Within RPBE//r2SCAN+rVV10, the ligand transfer F* + TiCl4 → Cl* + TiFCl3, which hands Cl to a top Mg atom (originally bonded to 5 F) on MgF2 (110) surface (1.58 nm² cell) (remark: r2SCAN+rVV10 missed its lab check on barriers; a higher saddle may lie on the way; no saddle was found; the ligand ends on another atom) is found to have an overall barrier (largest rise from any state to a later one, desorption included) of 0.28 eV.
a near-interface Si dangling bond with three C neighbours in SiO2 on the polar 4H-SiC surfaces (0.8 Å into the 4H-SiC from interface 1, the Si face, (0001), of 4H-SiC against SiO2, total charge -1, reaction: Si-H → bare Si + H in a nearby bond) was studied in HISS (remark: one path at one site in one model; the same calculation in HSE06 missed its lab check), where its energy of the final state relative to the neutral passivated site alone and an electron at the conduction edge of 4H-SiC equals 3.77 eV.
Within PBE0-D3(BJ)//ωB97X-D3(BJ), the gas-phase oxidative addition Mo(CH2CHCHCH2)2 + H2O → MoH(CH2CHCHCH2)2(OH) (remark: the same calculation in ωB97M-V missed its lab check on activation energies) is found to have an activation enthalpy at 298 K (from separated reactants, singlet path) of 62.8 kJ/mol.
A carbon interstitial (C_i) in bixbyite Sc2O3 (in the lowest form on its migration path) was studied in DFT (PBEsol) (remark: a rival form or path lies close; not checked against measurements), where its relaxation volume (charge -2, Fermi level at the valence band top) equals 11.1 Å³ and its relaxation volume (charge -2, Fermi level at the conduction band bottom) equals 9.1 Å³.
the gas-phase ion-pair formation e⁻ + BMe2(dmp) → BMe(dmp)⁺ + CH3⁻ + e⁻ (dmp: 3-dimethylaminopropyl) was studied in ωB97M-V//ωB97X-D3(BJ) (remark: not checked against measurements), where its thermochemical threshold energy at 0 K equals 8.08 eV.
SiH(CH3)3 adsorbed on Mo(110) already carrying 7.1 CH3 adsorbates per square nanometre (1.12 nm² cell) was studied in rev-vdW-DF2, where its net Bader charge on the adsorbate equals -0.02 e, its work function change on adsorption equals 0.07 eV and its highest harmonic wavenumber of the adsorbate equals 3014 cm-1.
Within HISS, a Ge vacancy near the SiO2/Si0.5Ge0.5(001) interface (Si0.5Ge0.5 strained to Si) (6.2 Å into the Si0.5Ge0.5 from interface 2, at a site bonded to 2 Ge + 2 Si) (remark: one site in one model; one charge is only metastable; a nearby site is lower; a lower state of another sort isn't counted; not converged with the cell's size; the same calculation in HSE06 missed its lab check) is found to have a transition level above valence band of Si0.5Ge0.5 (-2/-3) of 1.54 eV.
Within HSE06 at r2SCAN's lattice, a defect pair of a missing aluminum atom and nitrogen at the oxygen position (V_Al–N_O) in theta-Al2O3 in C2/m (charge +4, at a 3-fold site of O, Cs symmetry, local vibrational mode: the highest of 3) (remark: its lab check passed, but had no case like this; the structure may be metastable in r2SCAN) is found to have a harmonic wavenumber (100-site cell, one k-point) of 1515 cm-1.
gaseous C9H20BN (SMILES [BH3-][N+]12CCCCC1CCCC2) (from the crystal with space group Pnma, 4 formula units per primitive cell) was studied in rev-vdW-DF2, where its dipole moment equals 4.48 D, its lowest harmonic wavenumber equals 122 cm-1 and its mean B-N bond length equals 1.652 Å.
cubic BN (F-43m) with S on 1.56% of the N sites (1.3×10²¹ cm⁻³) (periodic array of neutral dopants, at the undoped r2SCAN lattice, no spin-orbit coupling) was studied in TASK on r2SCAN geometries (remark: the same calculation in HSE06 missed its lab check), where its calculated change in the band gap (undoped host with as many electrons in jellium) equals -0.031 eV, its optical effective mass (undoped host with as many electrons in jellium) equals 0.396 m_e and its unscreened plasma energy (undoped host with as many electrons in jellium) equals 2.15 eV.
Within PBEsol on HSE06 geometries, interstitial H (charge -1; 2.7 Å into the amorphous SiO2 from the SiO2/ZrO2 interface nearest the channel's upper face; nearest its centre are H at 0.0 Å, Zr at 1.8 Å and O at 2.7 Å) in a stack of ZrO2/SiO2 on Si(001) (remark: atoms' shifts narrowly missed their lab check; one small model of the interface) is found to have an initial-state O 1s binding-energy shift caused by the defect (one atom 4.1 Å from the defect's centre) of -0.06 eV and an initial-state O 1s binding-energy shift caused by the defect (one atom 4.2 Å from the defect's centre) of -0.06 eV.
Interstitial Ni in stibnite Sb2S3 in Pnma was studied in r2SCAN+rVV10 (remark: this charge state isn't settled), where its distance from the Ni atom to its nearest neighbour, S (charge +3) equals 2.29 Å, its distance from the Ni atom to its nearest neighbour, S (charge +1) equals 2.22 Å, its distance from the Ni atom to its nearest neighbour, S (charge 0) equals 2.20 Å and its distance from the Ni atom to its nearest neighbour, S (charge -2) equals 2.24 Å.
Within ωB97M-V/SMD//B3LYP-D4 with 12 explicit outer waters, the solution-phase equilibrium [Sn(NO3)(H2O)3]⁺ ⇄ [Sn(NO3)(OH)(H2O)] + H⁺ + H2O (solvent: water) (ligand, in any protonation state: nitrate) (remark: this method missed its lab check; the method's mean absolute error on like measurements is 1.6 log units; a species may have a lower form) is found to have a pKa at 25 °C of 3.5 and a standard Gibbs energy of reaction at 25 °C of 19.8 kJ/mol.
The band of the Ga-O stretch of O bonded to Ga and Si (one mode per cell) at the reacting site before the step O-SiH2(NHtBu)* + H2O → O-SiH2(OH)* + tBuNH2 (earlier: SiH2(NHtBu)2 binds at O-H and loses NHtBu as tBuNH2) on amorphous InGaZnO4 with a surface OH density of 6.9 nm⁻² (1.2 nm² cell) was studied in DFT (PBEsol) (remark: such values missed their lab check in r2SCAN+rVV10; one small patch, and a learned potential made the glass), where its harmonic wavenumber equals 517 cm-1.
Within DFT (r2SCAN), an O atom (bonded to 2 Ga and 1 Zn; 3.17 Å from the defect) at an O vacancy holding one H (charge -1; as H on metal; the missing O was bonded to 2 Ga and 1 Zn; nearest metals Ga at 1.2 Å, Ga at 1.7 Å, Zn at 2.7 Å, Ga at 3.5 Å and Zn at 3.6 Å) in non-crystalline Ga-Zn oxide of metal composition Ga:Zn = 1:1 (remark: not checked against measurements; a learned potential made the glass; metals trap two of the electrons; without the cell's charged background, about 0.2 eV higher per unit of positive charge; with the core hole its sign may differ) is found to have an initial-state O 1s binding-energy shift (relative to its element's mean in the defect-free film) of -0.09 eV and an initial-state O 1s binding-energy shift (relative to the same atom without the defect) of -0.16 eV.
Scandium at the titanium position (Sc_Ti) in anatase TiO2 in I41/amd (net spin 0 μB at charge +1 and 1 μB at charge 0) was studied in hybrid DFT (HSE06) (remark: the same atoms are lower as another defect; the spin is unsure; may be a broken-symmetry spin state; the host also self-traps holes; from an extrapolated curve; such barriers missed their lab check, and real ones can be far lower), where its classical capture barrier from the configuration-coordinate curves (hole capture at charge 0) equals 0.06 eV and its Marcus capture barrier (hole capture at charge 0) equals 0.07 eV.
the formation of 2 SiH3* from Si2H6* on the Si termination of HfSi(210) (cell axes ordered b < c < a) was studied in rev-vdW-DF2 (remark: not checked against measurements; an adsorbate has partly split), where its reaction energy (each species adsorbed separately) equals -0.07 eV.
Within r2SCAN+rVV10, Mg_6 cluster adsorbed on Ag(111) (lowest form found, unreacted with the surface) (remark: this method missed its lab check) is found to have a binding energy per atom against isolated adatoms (positive if bound) of 0.22 eV, an energy to detach one atom as an isolated adatom of 0.39 eV, an energy per atom relative to the bulk metal of 0.06 eV, a binding energy per atom against free atoms (positive if bound) of 1.75 eV, an energy to split into adsorbed clusters of 4 and 2 atoms of 0.67 eV and an energy to split into adsorbed clusters of 3 and 3 atoms of 0.48 eV.
Vacancy-mediated cadmium diffusion on the beryllium sublattice in wurtzite BeO in P63mc (path: the lowest for long-range travel within one plane, charge -2) was studied in hybrid DFT (HSE06) (remark: a rival form or path lies close; not checked against measurements), where its migration volume (positive if pressure raises the barrier) equals 1.0 Å³, its slope of the migration barrier with tensile biaxial strain in the (001) plane equals 45 meV/%, its slope of the migration barrier with tensile strain under uniaxial stress along [100] (minimum over orientations) equals -18 meV/% and its slope of the migration barrier with tensile strain under uniaxial stress along [100] (maximum over orientations) equals 87 meV/%.
the dissociation of adsorbed NH3 into adsorbed NH2 and H on PF3-precovered Rh(111) (3.0 PF3 per nm²) (1.01 nm² cell) was studied in harmonic transition-state theory on RPBE//rev-vdW-DF2 (remark: any barrier to entering the layer is left out), where its log10 of the reaction probability per collision from the gas (300 °C, if the layer doesn't block it) equals -10.4.
An added O atom (bonded to 2 Zr at 2.04 to 2.06 Å and 1 W at 2.07 Å; 1.9 Å into the orthorhombic Hf0.5Zr0.5O2 from the electrode's outer plane that the polarization points towards) at interstitial O (1.9 Å into the orthorhombic Hf0.5Zr0.5O2 from the electrode's outer plane that the polarization points towards) in a stack of W(001)/Hf0.5Zr0.5O2 (orthorhombic)/W(001) + 6.0 O/nm² was studied in r2SCAN ΔSCF (remark: atoms' shifts narrowly missed their lab check; one small model of the interface; the stack has a lower, rebuilt form; includes a wider rearrangement of the stack; the oxide's binding energies are probably too high), where its core-level O 1s binding energy (from the Fermi level, calibrated to one measured line) equals 530.14 eV.
The reaction Mg-O + NH3 → Mg-NH2 + H-O of one molecule with one Mg-O bond in MgSiO3 in non-crystalline form (at one 1.91 Å bond picked for a low transition state, with the attacked Mg bonded to 5 O, and the leaving O to 1 Si and 2 Mg at angles of 88° and 170° to the bond) was studied in r2SCAN on r2SCAN+rVV10 geometries (remark: the same calculation in r2SCAN+rVV10 missed its lab check on reaction energies; a learned potential made the glass; other bonds change too; the search is unsure in glasses with a metal; the attacked bond doesn't fully break), where its reaction energy (from the free gas and the empty glass, negative if favourable) equals -0.02 eV.
An O atom (bonded to 1 Ga and 3 Zn; 3.50 Å from the defect) at interstitial H (charge +1; as a hydroxyl; nearest metals Zn at 2.5 Å, Zn at 2.6 Å, In at 2.8 Å, In at 2.8 Å and In at 3.2 Å) in a-InGaZnO (In:Ga:Zn = 2:1:2) was studied in LAK on r2SCAN geometries (remark: such values missed their lab check; a learned potential made the glass; includes a lasting rearrangement of the glass), where its quadrupole coupling C_Q of ¹⁷O equals 3.77 MHz.
Within r2SCAN with HSE06 band edges, tantalum at the silicon position (Ta_Si) in beta-Si3N4 (in the growth that favours it most, with chemical potentials relative to the elements of -1.67 eV for Ta and -1.6 eV for Si) (remark: the defect may not keep this charge in a larger cell; an unsure finite-size correction; not checked against measurements) is found to have a formation energy with Fermi level at valence band top (charge -5) of 28.97 eV.
Within PW6B95-D3(BJ)//ωB97X-D3(BJ), the reactant complex of the gas-phase protolysis In(CH3O)F2 + CH3OH → In(CH3O)2F + HF (singlet) (remark: not checked against measurements) is found to have an enthalpy at 298 K relative to the separated reactants of -90.4 kJ/mol.
Within rev-vdW-DF2, the band of the bend of SiH bonded to three Si (2 modes per cell) at the reacting site after the step N-H* + Hf(NEtMe)4 → N-Hf(NEtMe)3* + HNEtMe on Si(100)-(2×1) with coadsorbed NH2 and H (one pair per dimer, all NH2 along one edge of the dimer row) (1.2 nm² cell) (remark: the product may have lower forms) is found to have a harmonic wavenumber (intensity-weighted mean) of 582 cm-1.
Iridium at the indium position (Ir_In) in ordered In0.25Al0.75P in P-43m (an ordered alloy) was studied in r2SCAN with HSE06 band edges, where its highest stable charge equals 2 e and its lowest stable charge equals -1 e.
Within hybrid DFT (HSE06), interstitial Pt in ZrSiO4 in I41/amd (with the pure elements as reservoirs) (remark: a lower state may be missing; a hybrid suits this metal reservoir poorly; not checked against measurements) is found to have a formation energy with Fermi level in mid gap of 6.15 eV, a most stable charge with Fermi level in mid gap of 0.00 e, a formation energy with Fermi level at valence band top (charge +4) of -2.88 eV, a formation energy with Fermi level at valence band top (charge +3) of -1.44 eV, a formation energy with Fermi level at valence band top (charge +2) of 0.12 eV and a formation energy with Fermi level at valence band top (charge +1) of 3.13 eV.
the reactant complex of the gas-phase abstraction Cu(Me-amd) + Cl → Cu(CH3NC(CH2)NCH3) + HCl (doublet; Me-amd: N,N'-dimethylacetamidinate) was studied in ωB97X-D3(BJ), where its entropy at 298 K and 1 bar relative to the separated reactants equals -114.0 J/(mol K), its Cu-Cl distance (additional bond between the two reactants) equals 2.12 Å, its Cu-Cl Mayer bond order (additional bond between the two reactants) equals 1.02, its total Hirshfeld charge on the first reactant's atoms equals 0.43 e and its net spin population on the first reactant's atoms equals 0.92.
gas-phase abstraction from Pt(CH3)2(CO)2 by OH to form Pt(CH2)(CH3)(CO)2 and H2O was studied in r2SCAN-D4//ωB97X-D3(BJ) (remark: the same calculation in ωB97M-V missed its lab check on transition metals' reaction enthalpies), where its reaction enthalpy at 298 K equals -91.2 kJ/mol.
An O atom (bonded to 2 In and 2 Zn; 3.84 Å from the defect) at interstitial H (charge +1; as a hydroxyl; nearest metals In at 2.5 Å, Ga at 2.5 Å, In at 2.6 Å, In at 2.7 Å and Zn at 2.8 Å) in a-InGaZnO (In:Ga:Zn = 3:1:2) was studied in DFT (r2SCAN) (remark: not checked against measurements; a learned potential made the glass; without the cell's charged background, about 0.2 eV higher per unit of positive charge; with the core hole its sign may differ), where its initial-state O 1s binding-energy shift (relative to its element's mean in the defect-free film) equals -0.23 eV and its initial-state O 1s binding-energy shift (relative to the same atom without the defect) equals 0.04 eV.
An O atom (bonded to 3 In; to 3 In and 1 Zn without the defect; 3.12 Å from the defect) at an O vacancy (charge +2; the missing O was bonded to 3 In; nearest metals In at 2.2 Å, In at 2.4 Å, In at 2.7 Å, Zn at 2.9 Å and In at 3.4 Å) in non-crystalline In-Zn oxide of metal composition In:Zn = 5:1 was studied in DFT (r2SCAN) (remark: not checked against measurements; a learned potential made the glass; without the cell's charged background, about 0.2 eV higher per unit of positive charge; with the core hole its sign may differ), where its initial-state O 1s binding-energy shift (relative to its element's mean in the defect-free film) equals 0.43 eV and its initial-state O 1s binding-energy shift (relative to the same atom without the defect) equals 0.08 eV.